DFT results

According to r²SCAN, MnN (space group P-1) has a 11 component of the elastic stiffness tensor in Voigt notation of 559 GPa, a 12 component of the elastic stiffness tensor in Voigt notation of 56.7 GPa, a 13 component of the elastic stiffness tensor in Voigt notation of 48.6 GPa, a 22 component of the elastic stiffness tensor in Voigt notation of 166 GPa, a 23 component of the elastic stiffness tensor in Voigt notation of 27.0 GPa and a 33 component of the elastic stiffness tensor in Voigt notation of 150 GPa.
At the r²SCAN level, Ba3Ta4O12 (space group Im-3m) shows a 11 component of the elastic stiffness tensor in Voigt notation of 411 GPa, a 12 component of the elastic stiffness tensor in Voigt notation of 101 GPa and a 44 component of the elastic stiffness tensor in Voigt notation of 101 GPa.
At the r²SCAN level, monoclinic MgAg2Zn2 (space group C2/m, monoclinic) shows a 46 component of the elastic stiffness tensor in Voigt notation of 1.1 GPa.
At the r²SCAN level, BaAl2Si2O8 (space group P-3) shows a 11 component of the elastic stiffness tensor in Voigt notation of 174 GPa, a 12 component of the elastic stiffness tensor in Voigt notation of 68.4 GPa, a 13 component of the elastic stiffness tensor in Voigt notation of 54.3 GPa, a 33 component of the elastic stiffness tensor in Voigt notation of 117 GPa, a 44 component of the elastic stiffness tensor in Voigt notation of 26.7 GPa and a 14 component of the elastic stiffness tensor in Voigt notation of 1.1 GPa.
According to r2SCAN+rVV10, triclinic CuV2F12 (space group P-1, triclinic) has a 24 component of the elastic stiffness tensor in Voigt notation of 4.7 GPa, a 25 component of the elastic stiffness tensor in Voigt notation of -1.8 GPa, a 26 component of the elastic stiffness tensor in Voigt notation of 9.0 GPa, a 34 component of the elastic stiffness tensor in Voigt notation of 1.4 GPa, a 35 component of the elastic stiffness tensor in Voigt notation of 0.5 GPa and a 36 component of the elastic stiffness tensor in Voigt notation of -2.7 GPa.
At the r2SCAN+rVV10 level, monoclinic RbNb2PSe10 (space group Pc, monoclinic) shows a 46 component of the elastic stiffness tensor in Voigt notation of -1.6 GPa.
At the r2SCAN+rVV10 level, tetragonal Sr8AuAs5 (space group I-4, tetragonal) shows a 16 component of the elastic stiffness tensor in Voigt notation of -2.9 GPa.
At the r²SCAN level, orthorhombic Ho3In5 (space group Cmcm, orthorhombic) shows a 11 component of the elastic stiffness tensor in Voigt notation of 112 GPa, a 12 component of the elastic stiffness tensor in Voigt notation of 52.9 GPa, a 13 component of the elastic stiffness tensor in Voigt notation of 42.9 GPa, a 22 component of the elastic stiffness tensor in Voigt notation of 108 GPa, a 23 component of the elastic stiffness tensor in Voigt notation of 34.3 GPa and a 33 component of the elastic stiffness tensor in Voigt notation of 111 GPa.
At the r²SCAN level, rhombohedral Li3Al2 (space group R-3m, rhombohedral) shows a 11 component of the elastic stiffness tensor in Voigt notation of 118 GPa, a 12 component of the elastic stiffness tensor in Voigt notation of 13.6 GPa, a 13 component of the elastic stiffness tensor in Voigt notation of 2.0 GPa, a 33 component of the elastic stiffness tensor in Voigt notation of 89.1 GPa, a 44 component of the elastic stiffness tensor in Voigt notation of 30.2 GPa and a 14 component of the elastic stiffness tensor in Voigt notation of -19.7 GPa.
At the r²SCAN level, triclinic Sc4Zr3O12 (space group P-1, triclinic) shows a 45 component of the elastic stiffness tensor in Voigt notation of -8.0 GPa, a 46 component of the elastic stiffness tensor in Voigt notation of -0.1 GPa and a 56 component of the elastic stiffness tensor in Voigt notation of -0.8 GPa.
According to r2SCAN+U, monoclinic Mn4Ta2O9 (space group Cc, monoclinic) has a 46 component of the elastic stiffness tensor in Voigt notation of 7.0 GPa.
According to r²SCAN, monoclinic LaMg9Pd3 (space group C2/m, monoclinic) has a 46 component of the elastic stiffness tensor in Voigt notation of -0.2 GPa.